compound & case & method & remark & result \\
\hline
strontium substituting for aluminum at the 180-degree domain wall on (11-20) in wurtzite AlN & (11-20) armchair IDB, defect in the -1 charge state, 107 Å² of wall per defect, wall constrained to stay flat while moving & r2SCAN on r2SCAN+rVV10 geometries & not checked against measurements; uncorrected for its images' field, which can attract the wall & domain-wall step barrier through the defect, easier direction 1.952 eV; migration barrier for the domain-wall step through the defect, harder direction 1.952 eV; overall DW propagation barrier across the defect site (easier direction) 2.387 eV; overall DW propagation barrier across the defect site (harder direction) 2.387 eV \\
boron substituted on the hafnium site at the 180° domain wall on (010) in ferroelectric Pca2_1 Hf0.5Zr0.5O2 & cations ordered in alternating (001) layers, Pbca-type wall reversing the tetragonal pattern but keeping polar-layer registry, q = -1 defect on the (0, 0, 0) site of the paraelectric parent cell, one per 53 Å² of wall, switching path with O going through the cation plane & r2SCAN+rVV10 & not checked against measurements; an upper bound; uncorrected for its images' field, which can attract the wall & domain-wall step barrier through the defect, easier direction 1.902 eV; migration barrier for the domain-wall step through the defect, harder direction 1.928 eV; overall DW propagation barrier across the defect site (easier direction) 1.957 eV; overall DW propagation barrier across the defect site (harder direction) 1.957 eV \\
Sc in place of Hf at the 180° domain wall on (100) in polar orthorhombic (Pca21) Hf0.5Zr0.5O2 & with the tetragonal pattern reversed and the polar layers in register, cations ordered in planes that alternate along c, charge -1, defect at (0, 0, 0) of the non-polar parent's cell, one defect per 51 Å² of wall, wall moving with oxygen crossing the cation plane & r2SCAN+rVV10 & not checked against measurements; uncorrected for its images' field, which can attract the wall & domain-wall step barrier through the defect, easier direction 0.024 eV; migration barrier for the domain-wall step through the defect, harder direction 0.156 eV; overall DW propagation barrier across the defect site (easier direction) 0.168 eV; overall DW propagation barrier across the defect site (harder direction) 0.207 eV \\
magnesium substituted on the hafnium site at the 180° domain wall on (010) in ferroelectric Pca2_1 Hf0.5Zr0.5O2 & cations ordered in alternating (001) layers, Pbca-type wall reversing the tetragonal pattern but keeping polar-layer registry, q = -2 defect on the (0, 0, 0) site of the paraelectric parent cell, one per 53 Å² of wall, switching path with O going through the cation plane & HSE06 on r2SCAN+rVV10 geometries & not checked against measurements; uncorrected for its images' field, which can attract the wall & domain-wall step barrier through the defect, easier direction 0.995 eV; migration barrier for the domain-wall step through the defect, harder direction 1.036 eV; overall DW propagation barrier across the defect site (easier direction) 1.002 eV; overall DW propagation barrier across the defect site (harder direction) 1.036 eV \\
tetragonal PbTiO3, 180° DW, (110) wall plane, V_Pb at the wall & coherently strained on SrTiO3, defect in the -2 charge state at (0, 0, 0) of the non-polar reference cell, areal defect density on the wall 1/91 Å⁻² & r2SCAN+rVV10 & not checked against measurements; uncorrected for its images' field, which can attract the wall & domain-wall step barrier through the defect, easier direction 0.260 eV; migration barrier for the domain-wall step through the defect, harder direction 0.261 eV; overall DW propagation barrier across the defect site (easier direction) 0.448 eV; overall DW propagation barrier across the defect site (harder direction) 0.448 eV \\
Zr in place of Ti at the 180° domain wall on (100) in tetragonal PbTiO3 & with a and b clamped to SrTiO3, charge 0, defect at (0.5, 0.5, 0.5) of the non-polar parent's cell, one defect per 145 Å² of wall, wall moving held flat & PBEsol on r2SCAN+rVV10 geometries & not checked against measurements & domain-wall step barrier through the defect, easier direction 0.616 eV; migration barrier for the domain-wall step through the defect, harder direction 0.617 eV; overall DW propagation barrier across the defect site (easier direction) 0.828 eV; overall DW propagation barrier across the defect site (harder direction) 0.829 eV; energy barrier for moving the defect-free domain wall over the same wall area 0.756 eV \\
V_O point defect at the 180° DW on (010) in o-HfO2 (Pca2_1) & with the tetragonal pattern reversed and the polar layers in register, which is locally Pbca, charge +2, defect at (0.25, 0.75, 0.25) of the non-polar parent's cell, 3-fold O site, one defect per 53 Å² of wall, wall moving with oxygen staying in its cation tetrahedron & r2SCAN+rVV10 & not checked against measurements; the top may be too high, as the path runs back on itself; uncorrected for its images' field, which can attract the wall & domain-wall step barrier through the defect, easier direction 0.613 eV; migration barrier for the domain-wall step through the defect, harder direction 0.700 eV; overall DW propagation barrier across the defect site (easier direction) 2.129 eV; overall DW propagation barrier across the defect site (harder direction) 2.129 eV \\
nitrogen vacancy located in the (21-30) 180° domain wall of wurtzite-structure GaN & IDB*-type boundary kinked every 2½ cells, advancing by displacement of its kinks, defect in the +1 charge state, 87 Å² of wall per defect & LDA on r2SCAN+rVV10 geometries & not checked against measurements; uncorrected for its images' field, which can attract the wall & domain-wall step barrier through the defect, easier direction 0.719 eV; migration barrier for the domain-wall step through the defect, harder direction 0.720 eV; overall DW propagation barrier across the defect site (easier direction) 1.450 eV; overall DW propagation barrier across the defect site (harder direction) 1.450 eV \\
beryllium substituting for aluminum at the 180-degree domain wall on (21-30) in wurtzite AlN & IDB*-type boundary kinked every 2½ cells, advancing by displacement of its kinks, defect in the -1 charge state, 82 Å² of wall per defect & HSE06 on r2SCAN+rVV10 geometries & not checked against measurements; uncorrected for its images' field, which can attract the wall & domain-wall step barrier through the defect, easier direction 0.900 eV; migration barrier for the domain-wall step through the defect, harder direction 0.900 eV; overall DW propagation barrier across the defect site (easier direction) 1.165 eV; overall DW propagation barrier across the defect site (harder direction) 1.187 eV \\
magnesium substituting for gallium at the 180-degree domain wall on (21-30) in wurtzite GaN & IDB*-type boundary kinked every 2½ cells, advancing by displacement of its kinks, defect in the -1 charge state, 87 Å² of wall per defect & HSE06 on r2SCAN+rVV10 geometries & not checked against measurements; uncorrected for its images' field, which can attract the wall & domain-wall step barrier through the defect, easier direction 1.060 eV; migration barrier for the domain-wall step through the defect, harder direction 1.064 eV; overall DW propagation barrier across the defect site (easier direction) 1.231 eV; overall DW propagation barrier across the defect site (harder direction) 1.289 eV \\
ytterbium substituting for aluminum at the 180-degree domain wall on (10-10) in wurtzite AlN & zigzag IDB*, defect charge 0 e, 1 defect/93 Å² of domain wall, wall constrained to stay flat while moving & LDA on r2SCAN+rVV10 geometries & not checked against measurements & domain-wall step barrier through the defect, easier direction 3.055 eV; migration barrier for the domain-wall step through the defect, harder direction 3.175 eV; overall DW propagation barrier across the defect site (easier direction) 3.122 eV; overall DW propagation barrier across the defect site (harder direction) 3.175 eV; energy barrier for moving the defect-free domain wall over the same wall area 2.976 eV \\
Hf substituting for Zr at a (011)-oriented head-to-tail 90° domain wall in ferroelectric orthorhombic Hf0.5Zr0.5O2 (Pca21) & a twin that exchanges b and c, by the operation (a,c,b), cations ordered in planes that alternate along a, charge 0, defect at (0.5, 0.5, 0) of the non-polar parent's cell, one defect per 75 Å² of wall, wall moving with oxygen staying in its cation tetrahedron & r2SCAN+rVV10 & not checked against measurements & domain-wall step barrier through the defect, easier direction 0.042 eV; migration barrier for the domain-wall step through the defect, harder direction 0.088 eV; overall DW propagation barrier across the defect site (easier direction) 0.102 eV; overall DW propagation barrier across the defect site (harder direction) 0.104 eV; energy barrier for moving the defect-free domain wall over the same wall area 0.067 eV \\